With HSE06, we obtain for Ba3B2Ti3O12 (space group P-62m) (-0.8% biaxial strain in the (0001) plane) a computed smallest direct gap of 4.157 eV.